Zr2O2TeS (space group Imma); B1WC; theoretical E_g: 1.89 eV
PtBa4P, thin (001)-oriented layer, film thickness ~10 Å, plane indexed on the ordered lattice; HSEsol; work function φ: 2.34 eV